According to LDA, Pb2Al2Ca (space group #164) has a calculated band gap E_g of 0.00 eV.